Task: estimate the PBE result for GaNaTe₂ (I4/mcm, no. 140) (at p = 1 GPa) (remark: doubtful: the gap is so narrow that the bands may be inverted).
Answer: average electron effective mass 0.21 mₑ

In experiments on unstrained TiO2 (anatase, I41/amd), the electron mass is 1 m_e (smallest effective mass, slightly oxygen-deficient).
Q: What does PBEsol give for TiO₂ (P3₂21, no. 154) ((112̄0)-plane biaxial strain: +1.2%)?
A: The average electron effective mass is 1.15 mₑ.

Q: What does PBE+rVV10L give for Pt₂ZnCdF₁₂ (P1̄, no. 2) (under biaxial strain of -4.5% in the (001) plane, other dimensions fixed) (remark: doubtful)?
A: The average electron effective mass is 3.22 mₑ.

Task: estimate the PBEsol+D3(BJ) result for LaSO (Cmce, no. 64) (+0.75% uniaxial strain parallel to [100]).
Answer: average electron effective mass 0.63 mₑ

Q: What does PBEsol give for GaY₃Li₄Se₈ (R3m, no. 160)?
A: The average electron effective mass is 0.34 mₑ.

Task: estimate the LDA result for GaAl₂ScO₆ (R3, no. 146).
Answer: average electron effective mass 0.45 mₑ

Q: What does mBJ give for W₂Zn₃Mg₃N₈ (Pm, no. 6)?
A: The average electron effective mass is 1.93 mₑ.

Q: What does LDA give for Ga5AlN6 (R3)?
A: The average electron effective mass is 0.20 mₑ.

Task: estimate the r2SCAN result for Hf₂BiKO₆ (Amm2, no. 38) (at p = 5 GPa).
Answer: average electron effective mass 1.10 mₑ

Task: estimate the mBJ result for Be₂RbBO₃F₂ (R32, no. 155).
Answer: average electron effective mass 0.65 mₑ

Task: estimate the PBEsol result for TiHfY₂O₇ (Cm, no. 8) ((010)-plane biaxial strain: -1%) (remark: doubtful).
Answer: average electron effective mass 6.39 mₑ

Task: estimate the r2SCAN result for TiSi₃C₄ (P3m1, no. 156).
Answer: average electron effective mass 0.52 mₑ

Q: What does LDA give for GaAlAsP (Cm) (remark: doubtful: the result may owe much to the strain of another method's geometry)?
A: The average electron effective mass is 0.13 mₑ.

Q: What does SCAN give for a sheet of GaInSeTe (biaxial strain ε_∥ = -1.2%)?
A: The average electron effective mass is 0.16 mₑ.

Q: What does GLLB-SC give for a sheet of Mo₂SSe₃ (biaxial strain ε_∥ = -0.8%)?
A: The average electron effective mass is 0.52 mₑ.

Task: estimate the PBE result for CSi₂O₆ (C222, no. 21).
Answer: average electron effective mass 0.54 mₑ

Q: What does PBE give for a sheet of ZrPtS2Se2 (+1.5% uniaxial strain in its plane, at right angles to a shortest lattice vector)?
A: The average electron effective mass is 0.43 mₑ.

Task: estimate the LDA result for HgPbS₂ (R3m, no. 160) (remark: doubtful).
Answer: average electron effective mass 0.12 mₑ

Q: What does PBEsol give for AlGa₆As₆Sb (Cm, no. 8) ((001)-plane biaxial strain: -1.6%)?
A: The average electron effective mass is 0.03 mₑ.

Q: What does r2SCAN give for Ti₂ZrBa₃O₉ (Amm2, no. 38) ((001)-plane biaxial strain: +2%)?
A: The average electron effective mass is 1.09 mₑ.

Q: What does r2SCAN give for Ba2BiTaO6 (R-3) (-3% biaxial strain in the (0001) plane)?
A: The average electron effective mass is 0.53 mₑ.

Q: What does rev-vdW-DF2 give for SnGe₃Se₃Te (Pm, no. 6) (+0.75% uniaxial strain parallel to [010])?
A: The average electron effective mass is 0.24 mₑ.

Q: What does r2SCAN give for CsTlHBr (P4mm)?
A: The average electron effective mass is 0.39 mₑ.

Q: What does PBE give for InHF₂ (P4/mmm, no. 123) ((001)-plane biaxial strain: -0.8%)?
A: The average electron effective mass is 0.29 mₑ.